We ran rev-vdW-DF2//r2SCAN+rVV10 on H2 adsorbed on Cu2O(100) with 5.6 bridging OH per nm² (a model of copper's native oxide), carrying the product of Ru(chd)(CO)3 → Ru(chd)(CO)2* + CO (1.43 nm² cell) (remark: not checked against measurements) and found that its molecular ΔE$_{ads}$ (negative for binding) is -0.08 eV.

We ran transition-state theory on r2SCAN+rVV10 on RuO4 adsorbed on a full inhibitor layer of benzaldehyde (bound by benzaldehyde → benzaldehyde*; 2.2 per nm²) on TiN(100) (clean surface) (1.78 nm² cell, gas at 10 Pa) (remark: not checked against measurements; with estimated vibrations) and found that its log10 θ$_{eq}$ of the intact molecule at 250 °C, neglecting reactions is 0.0.

When RuO4 adsorbed on aminated monoclinic HfO2(001), with 3.8 bridging NH2 and 3.8 bridging OH per nm² (1.06 nm² cell) is calculated with HSE06-D3(BJ)//r2SCAN+rVV10 (remark: not checked against measurements; includes a rearrangement of the surface; the slab has a lower form), the molecular ΔE$_{ads}$ (negative for binding) is -0.57 eV.

We ran HSE06-D3(BJ)//r2SCAN+rVV10 on H2 adsorbed on a full inhibitor layer of ethanol (bound by EtOH + OH* → C2H5O* + H2O; 4.7 per nm²) on OH-terminated amorphous Ta$_2$O$_5$ (4.7 OH nm⁻²) (1.27 nm² cell) (remark: r2SCAN+rVV10 missed its lab check on layers' densities and losses; one patch of a glass that a learned potential made; the slab has a lower form) and found that its molecular ΔE$_{ads}$ (negative for binding) is -0.10 eV.

When the reaction [C2H6N]* + Hf(MeCp)2Me2 → Me* + [C2H6N]Hf(MeCp)2Me (Hf(MeCp)2Me2 = dimethylbis(methylcyclopentadienyl)hafnium) at a full inhibitor layer of bis(dimethylamino)dimethylsilane (bound by SiMe2(NMe2)2 → SiC4H12N* + C2H6N*; 1.3 per nm²) on bare W(110) slab (1.48 nm² cell, gas at 10 Pa) is calculated with transition-state theory on rev-vdW-DF2//r2SCAN+rVV10 (remark: not checked against measurements; from a constrained structure, not a true saddle; with estimated vibrations), the log10(k/s⁻¹) from the adsorbed state at 250 °C is -13.8.

When tetrakis(dimethylamido)hafnium adsorbed on a full inhibitor layer of (dimethylamino)trimethylsilane (bound by SiMe3(NMe2) + H* → SiC3H9* + C2H7N; 3.3 per nm²), less one molecule per cell, on Si$_{0.5}$Ge$_{0.5}$(100) surface with each dimer's Si bearing OH and its Ge bearing H, on alternate sides of the dimer row (1.22 nm² cell, gas at 10 Pa) is calculated with transition-state theory on HSE06-D3(BJ)//r2SCAN+rVV10 (remark: not checked against measurements; one random arrangement of the alloy; with estimated vibrations), the log10 θ$_{eq}$ of the intact molecule at 250 °C, neglecting reactions is -7.9.

When MoCl5 adsorbed on a full inhibitor layer of octylphosphonic acid (bound by OctPO3H2 → OctPO3H2*; 4.5 per nm²), less one molecule per cell, on OH-terminated amorphous Al$_2$O$_3$ (7.2 OH nm⁻²) (1.11 nm² cell) is calculated with r2SCAN+rVV10 (remark: not checked against measurements; one patch of a glass that a learned potential made; the reference layer relaxed to a lower form; the slab has a lower form), the molecular ΔE$_{ads}$ (negative for binding) is -1.06 eV.

When the reaction Si-H* + Ru(tmm)(CO)3 → Si-Ru(CO)3(tmm·H)* (Ru(tmm)(CO)3 = tricarbonyl(trimethylenemethane)ruthenium) on (OH + H)/Si(100)-(2×1) (1 OH and 1 H per dimer, all OH on the same side of the row) (1.18 nm² cell) is calculated with r2SCAN+rVV10 (remark: not checked against measurements), the adsorbed-product state energy with respect to the isolated reactants is -0.78 eV.

We ran transition-state theory on optB88-vdW//r2SCAN+rVV10 on the reaction Ru(PhEt)(Et-chd) → Ru(PhEt)* + Et-chd (Ru(PhEt)(Et-chd) = (1-ethyl-1,4-cyclohexadiene)(ethylbenzene)ruthenium) on non-crystalline Si$_3$N$_4$ with areal densities of 4.3 F and 4.3 NH per square nanometre (1.16 nm² cell, gas at 10 Pa) (remark: r2SCAN+rVV10 missed its lab check on sticking probabilities; a higher saddle may lie on the way; a lower path may exist; an approximate top, which may be no true saddle; its edge-sharing tetrahedra may be unusually reactive; one patch of a glass that a learned potential made; the slab has a lower form) and found that its decadic logarithm of the reverse reaction rate constant, k in s⁻¹, at 250 °C is 1.9 and its log10 of the reaction probability per surface collision at 250 °C is -12.8.

We ran transition-state theory on r2SCAN+rVV10 on bis(ethylbenzene)molybdenum adsorbed on dried amorphous SiO$_2$ with 1.4 × 10¹⁴ free OH/cm² and strained, exposed surface Si (1.45 nm² cell) (remark: not checked against measurements; one patch of a glass that a learned potential made; the slab has a lower form) and found that its Arrhenius E$_{des}$ for intact molecular desorption at 250 °C is 0.91 eV, its log10 A (s⁻¹), molecular desorption, 250 °C is 19.0, its lg(k$_{des}$/s⁻¹), molecular desorption, T = 150 °C is 8.1, its lg(k$_{des}$/s⁻¹), molecular desorption, T = 250 °C is 10.2, its lg(k$_{des}$/s⁻¹), molecular desorption, T = 350 °C is 11.6 and its lg(k$_{des}$/s⁻¹), molecular desorption, T = 450 °C is 12.6.

We ran r2SCAN+rVV10 on the reaction Ru(tmm)(CO)3 → Ru(tmm)(CO)3* (between the inhibitors; Ru(tmm)(CO)3 = tricarbonyl(trimethylenemethane)ruthenium) at a full inhibitor layer of butylamine (bound by BuNH2 → C4H10N* + ½ H2; 2.5 per nm²) on bare Ru(0001) (1.57 nm² cell) (remark: not checked against measurements; the inhibitors move aside, over an unknown barrier) and found that its adsorbed-product state energy with respect to the isolated reactants is -3.17 eV.

We ran transition-state theory on r2SCAN+rVV10 on bis(ethylcyclopentadienyl)ruthenium adsorbed on a full inhibitor layer of aniline (bound by aniline + OH* → C6H6N* + H2O; 4.3 per nm²), less one molecule per cell, on OH-terminated amorphous InGaZnO$_4$ (6.9 OH nm⁻²) (1.16 nm² cell, gas at 10 Pa) (remark: not checked against measurements; crowded by its periodic images; one patch of a glass that a learned potential made; the slab has a lower form; with estimated vibrations) and found that its log10 θ$_{eq}$ of the intact molecule at 250 °C, neglecting reactions is -6.8.

When bis(ethylcyclopentadienyl)ruthenium adsorbed on a full inhibitor layer of 1-hexene (bound by BuCHCH2 → C6H11* + ½ H2; 2.7 per nm²) on bare Cu(111) slab (1.48 nm² cell) is calculated with r2SCAN+rVV10, the nearest-neighbour distance from the molecule's C to inhibitor H is 2.55 Å, the Δz of the precursor's Ru from the undisturbed layer's top heavy atom, positive above it is 1.5 Å and the Bader charge of the adsorbate is 0.00 e.

When bis(ethylcyclopentadienyl)ruthenium adsorbed on a full inhibitor layer of aniline (bound by aniline + OH* → C6H6N* + H2O; 3.3 per nm²), less one molecule per cell, on hydroxylated hexagonal La$_2$O$_3$(0001) (10.0 OH/nm²) (1.20 nm² cell) is calculated with r2SCAN+rVV10 (remark: not checked against measurements; the slab has a lower form; the surface has many forms, and lower ones may exist), the molecular ΔE$_{ads}$ (negative for binding) is -0.95 eV.

When the reaction Ru(tmm)(CO)3 → Ru(tmm)(CO)2* + CO (Ru(tmm)(CO)3 = tricarbonyl(trimethylenemethane)ruthenium) at a full inhibitor layer of acetylacetone (enol) (bound by Hacac + OH* → C5H7O2* + H2O; 2.5 per nm²) on disordered RuO2 layer on Ru(0001), with 3.8 OH per nm² (a model of ruthenium's native oxide) (1.57 nm² cell, gas at 10 Pa) is calculated with transition-state theory on rev-vdW-DF2//r2SCAN+rVV10 (remark: not checked against measurements; from a constrained structure, not a true saddle; its electronic state is in doubt; one patch of a glass that a learned potential made; the constraint may raise the top; the true top may be higher; with estimated vibrations), the Arrhenius activation energy of the surface reaction starting from the adsorbed state at 250 °C is 1.77 eV, the log10(k/s⁻¹) from the adsorbed state at 250 °C is -4.3 and the log10 of the reaction probability per surface collision at 250 °C is -14.9.

When the reaction [C4H9S]* + Al(iBu)3 → iBu* + [C4H9S]Al(iBu)2 (Al(iBu)3 = triisobutylaluminium) at a full inhibitor layer of butanethiol (bound by BuSH → C4H9S* + ½ H2; 5.9 per nm²), less one molecule per cell, on bare Mo(110) slab (1.54 nm² cell, gas at 10 Pa) is calculated with transition-state theory on rev-vdW-DF2//r2SCAN+rVV10 (remark: not checked against measurements; a structure isn't fully relaxed; from a constrained structure, not a true saddle; the final products' energy is unknown; with estimated vibrations), the log10 of the net rate per site in s⁻¹ at 150 °C, for this reaction in the absence of competing ones is -48.8, the log10 of the net rate per site in s⁻¹ at 250 °C, for this reaction in the absence of competing ones is -40.2 and the log10 of the net rate per site in s⁻¹ at 350 °C, for this reaction in the absence of competing ones is -34.3.

When the reaction [C4H9O3P]H* + Hf(NMe2)4 → [C4H9O3P]Hf(NMe2)3* + HNMe2 (Hf(NMe2)4 = tetrakis(dimethylamido)hafnium) at a full inhibitor layer of butylphosphonic acid (bound by BuPO3H2 + OH* → PC4H10O3* + H2O; 3.4 per nm²), less one molecule per cell, on Mo native oxide, modeled as a-MoO$_3$ with 4.1 OH/nm² (1.46 nm² cell) is calculated with r2SCAN+rVV10 (remark: not checked against measurements; its electronic state is in doubt; may be too low, as electrons probably enter the slab's coarsely sampled conduction band; one patch of a glass that a learned potential made; the reference layer relaxed to a lower form), the reaction energy from the separated reactants to the separated products is -2.04 eV.

When the reaction [C4H9S]* + HfCl4 → Cl* + [C4H9S]HfCl3* at a full inhibitor layer of butanethiol (bound by BuSH + OH* → C4H9S* + H2O; 5.5 per nm²) on hydroxylated (0001) surface of wurtzite ZnO with 5.6 bridging OH groups per nm² (1.44 nm² cell, gas at 10 Pa) is calculated with transition-state theory on HSE06-D3(BJ)//r2SCAN+rVV10 (remark: not checked against measurements; from a constrained structure, not a true saddle; in the adsorbed product the ligand only bridges to the surface; other bonds change too; the polar slab has an unscreened field; the top may be a constrained point on the way into the layer; the top of the way in, as none of the reaction's own was located; with estimated vibrations), the decadic logarithm of the reverse reaction rate constant, k in s⁻¹, at 250 °C is -1.6.

When MoCl5 adsorbed on a full inhibitor layer of trimethoxy(propyl)silane (bound by Si(nPr)(OMe)3 → SiC6H15O3* + ½ H2; 1.4 per nm²), less one molecule per cell, on bare Co(0001) slab (1.47 nm² cell) is calculated with rev-vdW-DF2//r2SCAN+rVV10 (remark: not checked against measurements; its electronic state is in doubt), the molecular ΔE$_{ads}$ (negative for binding) is -4.26 eV.